* diamond cubic Si [Fd-3m, No. 227], aluminum–platinum defect pair (AlSi–PtSi), charge 0, spin 1/2, about C1 symmetry, nucleus: Si with 1 Pt at 2.34 Å and 3 Si at 2.34 to 2.39 Å, 4.02 Å from the atom with the most spin: HSE06 (remark: the isotropic part lacks core polarization) isotropic part of the ²⁹Si hyperfine tensor -26.0 MHz, ²⁹Si anisotropic hyperfine parameter b (with A∥ = a + 2b) -9.09 MHz